Calculated properties

crystal & system & theory & remark & energy cost of deforming the surface to its adsorbed geometry [eV] & deformation energy of the adsorbate [eV] & interaction energy of the deformed adsorbate and surface [eV] & nonlocal dispersion contribution to the adsorption energy [eV] \\
\hline
2,2,6,6-tetramethyl-3,5-heptanedione (enol) adsorbed on amorphous SiO2 with 4.1 F per nm² & intact molecule, surface coverage 0.69 nm^-2 & r²SCAN+rVV10 & one small patch, and a learned potential made the glass; the surface is metastable, as it has a lower form & 0.04 & 0.01 & -0.84 & -0.53 \\